DFT results

- near-interface O vacancy complexed with 2 F atoms for SiO2 on the polar faces of Al0.25Ga0.75N, d = 1.0 Å into a-SiO2 from the metal-polar (0001) Al0.25Ga0.75N interface (#1): HSE06 (remark: one site in one model; includes a wider rearrangement of the stack; not checked against measurements) binding energy (positive if bound) relative to 2 separate atoms of interstitial F 4.1 Å into the amorphous SiO2 (Fermi level at the VBM of Al0.25Ga0.75N) 3.16 eV, binding energy (positive if bound) relative to 2 separate atoms of interstitial F 4.1 Å into the amorphous SiO2 (Fermi level at mid-gap of Al0.25Ga0.75N) 4.97 eV